Computed values

Q: What does r2SCAN+U+rVV10 give for CuAsBrCl6 (P1)?
A: The electrons per atom (filled shells, Cu 3d) is 9.4, the band centre from the valence band top (filled shells, Cu 3d) is -3.51 eV, the electrons per atom (filled shells, As 4s) is 1.9, the band centre from the valence band top (filled shells, As 4s) is -9.36 eV, the electrons per atom (filled shells, As 4p) is 2.3 and the electrons per atom (filled shells, Br 4p) is 4.9.

Task: estimate the HSE06 result for BeHgSe2 (Pna21, orthorhombic).
Answer: calculated least direct gap 1.92 eV, calculated band gap with spin-orbit coupling 1.79 eV and calculated least direct gap with spin-orbit coupling 1.79 eV

Q: What does r2SCAN+rVV10 give for KS2U (R-3m, rhombohedral)?
A: The states at the Fermi level is 0.11 per eV per atom.

Task: estimate the r2SCAN result for HgTeO3 (P-1).
Answer: hole mass (at 8° from [101]) 0.92 m_e, hole mass (at 4° from [10−1]) 2.0 m_e and hole mass (normal to the ac plane) 42 m_e